Calculated properties

## ordered HgS0.25Se0.5Te0.25 (space group P4mm)
PET-MAD-S 1.6 (machine-learned potential) results
heat of formation: -0.1 eV per atom

## Bi2RuNiO6 (space group P4/mmm)
DFT-PBEsol results
remark: doubtful
heat of formation: -0.9 eV per atom

## Ba6Au3Sb2As (space group C2/m), C2/m ordered phase
DFT-HSE06 results
heat of formation: -1.0 eV per atom

## Lu6TeO12 (space group R-3)
SOGGA11 results
remark: doubtful: it includes the strain energy of another functional's geometry
heat of formation: -2.7 eV per atom

## Y2Ag2ZrTiS8 (space group C2/m)
DFT-PBEsol results
heat of formation: -1.4 eV per atom

## TaCoIrAl5 (space group P1)
DFT-PBEsol results
heat of formation: -0.4 eV per atom

## Cs2BaPb2Te4 (space group C2/m)
DFT-HSE06 results
heat of formation: -1.1 eV per atom

## ordered Mg0.25Cd0.5Hg0.25Te (space group P3m1)
PBEsol+D3 results
heat of formation: -0.3 eV per atom